{"compound": "substitutional Cl at the O site in orthorhombic Hf₀.₅Zr₀.₅O₂ between TiN(111) electrodes with an excess of 5.6 O per nm²", "system": "1.5 Å from the electrode's outer plane at interface 1, at a site bonded to 2 Hf + 3 Ti, 6.3×10¹³ per cm²", "method": "LAK", "remark": "one site in one model; not checked against measurements", "formation energy at the electrode's Fermi level (against Cl2 molecules and O2 molecules) [eV]": 5.85}
{"compound": "strontium-doped HfO₂ in the polar Pca2_1 phase, Sr on 3.12% of cation sites with compensating V_O on 1.56% of O sites", "system": "(111) film at -2% biaxial strain, one quasi-random Hf31SrO63 cell, uniform polarization reversal with oxygen crossing the cation planes, through Pbcm", "method": "DFT (r2SCAN)", "remark": "not checked against measurements", "switching barrier [meV per formula unit]": 156.1, "energy of the reversed state relative to the start, with the dopants left in place [meV per formula unit]": -1.2, "spontaneous polarization (half the charge switched along c) [μC/cm²]": 65.2}
{"compound": "elementary step CH₂CCHCHCHCHCHCH* + * → CHCHCHCHCHCHCCH* + H* on θ-CuAl₂(001) with Al termination", "method": "harmonic transition-state theory on r²SCAN+rVV10//rev-vdW-DF2", "remark": "the same calculation in rev-vdW-DF2 missed its lab check on barriers", "log10 of the forward rate constant in s⁻¹ (200 °C)": -4.5, "log10 of the forward rate constant in s⁻¹ (300 °C)": -1.4, "log10 of the forward rate constant in s⁻¹ (400 °C)": 0.8, "log10 of the backward rate constant in s⁻¹ (300 °C, per site at unit coverages)": 2.8}
{"compound": "LaZn4", "space_group": "Cmcm", "system": "r2SCAN structure, axes c < a < b", "method": "LAK", "ballistic conductance per area (across the (001) plane) [×10¹⁵ S/m²]": 0.473, "ballistic conductance per area (across the (100) plane) [×10¹⁵ S/m²]": 0.401, "ballistic conductance per area (across the (010) plane) [×10¹⁵ S/m²]": 0.391, "ballistic conductance per area (across the (110) plane) [×10¹⁵ S/m²]": 0.400, "ballistic conductance per area (across the (101) plane) [×10¹⁵ S/m²]": 0.440, "ballistic conductance per area (across the (011) plane) [×10¹⁵ S/m²]": 0.462}
{"compound": "Sn-site Ge in free-standing 1T-SnS₂ single layer", "method": "r²SCAN+rVV10", "remark": "a further charge may be stable", "most stable charge with Fermi level in mid gap [e]": 0.00}
{"compound": "aqueous half-reaction [MoCl2(OH)3(H2O)]⁻ + H⁺ + e⁻ ⇌ [MoCl2(OH)2(H2O)2]⁻", "method": "PBE0-D3(BJ)/SMD//B3LYP-D4 with 12 explicit outer waters", "remark": "the method's mean absolute error on like measurements is 0.19 V", "standard reduction potential vs SHE [V]": 0.02}
{"compound": "clean copper (111) surface", "system": "reaction Ru(EtCp)2 → C14H17Ru* + H* (by C-H scission; Ru(EtCp)2 = bis(ethylcyclopentadienyl)ruthenium) at a full inhibitor layer of 3-hexyne (bound by hexyne → C6H9* + ½ H2; 2.7 per nm²), less one molecule per cell,, 1.48 nm² cell, gas at 10 Pa", "method": "transition-state theory on r²SCAN+rVV10", "remark": "not checked against measurements; the inhibitors move aside, over an unknown barrier; with estimated vibrations", "Arrhenius activation energy of the reaction from the adsorbed state (250 °C) [eV]": 1.44, "log10 of the prefactor of the reaction from the adsorbed state in s⁻¹ (250 °C)": 13.9, "log10 of the rate constant of the reaction from the adsorbed state in s⁻¹ (250 °C)": 0.0, "log10 of the reverse rate constant in s⁻¹ (250 °C)": 3.1, "log10 of the reaction probability per collision (250 °C)": -9.3}
{"compound": "methylated amorphous SiO2 (a model of SiOCH), with 2.8 Si-CH3 and 1.4 OH per nm²", "system": "CF3COOH adsorbed, 1.45 nm² cell", "method": "ωB97M-V//r²SCAN+rVV10", "remark": "not checked against measurements; one patch of a glass that a learned potential made; the slab may have a lower form", "molecular adsorption energy (negative if bound) [eV]": -0.79}
{"compound": "vacant O site near the boundary between non-crystalline HfO₂ and non-crystalline In₂O₃", "system": "1.6 Å into the amorphous In2O3 from interface 2, at a site bonded to 4 In", "method": "TASK", "remark": "one site in one model; shallow levels aren't counted; a nearby site is lower; a lower state of another sort isn't counted; a lower structure may be missing", "stable charge across the gap of amorphous In2O3 [e]": 2}
{"compound": "sinoite (Si₂N₂O)", "system": "Zn-on-Si substitution, net spin 1 μB at charge -1 and 0 μB at charge -2", "method": "DD-r²SCAN", "remark": "such values missed their lab check", "vertical emission energy if radiative (electron capture at charge -1) [eV]": 4.07, "vertical photoionization energy (electron release from charge -2) [eV]": 6.24, "vertical emission energy if radiative (hole capture at charge -2) [eV]": 1.80, "vertical photoionization energy (hole release from charge -1) [eV]": 3.97}
{"compound": "amorphous InGaZnO4 of low density (5.53 g/cm³)", "system": "O atom (bonded to 1 In, 1 Ga and 1 Zn at 1.84 to 2.18 Å), defect-free, quenched sample 5", "method": "HSE06 on r²SCAN geometries", "remark": "such values missed their lab check; a learned potential made the glass; the sign means little, as η is near 1", "quadrupole coupling C_Q of ¹⁷O [MHz]": 3.51}
{"compound": "few-layer WS₂ (N = 3) in the AbA BaB AbA configuration", "system": "sites lettered from the bottom, anions in capitals", "method": "r²SCAN+rVV10", "remark": "not checked against measurements", "share of the conduction band minimum on layer 2 from the bottom [%]": 50, "share of the conduction band minimum on layer 3 from the bottom [%]": 25}
{"compound": "interstitial H in amorphous In-Zn-O with an In/Zn atomic ratio of 1/3", "system": "153-atom sample no. 1", "method": "hybrid DFT (HSE06)", "remark": "a learned potential made the glass; the activation energy is too high, to judge by measurements", "long-range migration barrier from the deepest site (charge +1) [eV]": 1.22}
{"compound": "adsorbate reaction NH* + O* ⟶ OH* + N* on the (0001) surface of cobalt", "method": "rev-vdW-DF2", "N-H distance in the transition state (breaking bond) [Å]": 1.32, "H-O distance in the transition state (forming bond) [Å]": 1.26, "magnitude of the transition state's imaginary frequency (rigid slab) [cm-1]": 1642, "net Bader charge on the adsorbate in the transition state [e]": -1.47, "zero-point correction to the forward barrier [eV]": -0.14}
{"compound": "an isolated pair of neutral Cl and Ag atoms", "system": "lowest electronic state found", "method": "scalar-relativistic r²SCAN", "highest occupied orbital energy (0.25 Å apart) [eV]": -8.00, "highest occupied orbital energy (0.3 Å apart) [eV]": -6.80, "highest occupied orbital energy (0.35 Å apart) [eV]": -7.17, "highest occupied orbital energy (0.4 Å apart) [eV]": -3.65, "highest occupied orbital energy (0.45 Å apart) [eV]": -3.18, "highest occupied orbital energy (0.5 Å apart) [eV]": -2.92}
{"compound": "bare TiN(100) slab", "system": "reaction C4H12NSi* + H2 → C4H13NSi + H* at a full inhibitor layer of bis(dimethylamino)dimethylsilane (bound by SiMe2(NMe2)2 → SiC4H12N* + C2H6N*; 1.1 per nm²), 1.78 nm² cell", "method": "r²SCAN+rVV10", "remark": "this method missed its lab check on layers' densities and losses; its electronic state is in doubt; other bonds change too", "activation barrier (from the adsorbed state) [eV]": 2.37, "transition-state energy (relative to the separated reactants) [eV]": 2.30, "reaction energy (from the separated reactants to the adsorbed products) [eV]": 0.83, "desorption energy of the gaseous product [eV]": 1.26}